Computed values

With r2SCAN, we obtain for As1 Cl1 Sr2 (space group R-3m) (+1% (0001) biaxial strain) (remark: without LO-TO splitting) a top zone-centre optical mode of 164 cm-1.
Calculations on As1 Ti2 (space group P-62m) with HSE06 yield a ΔE_f of -0.96 eV per atom.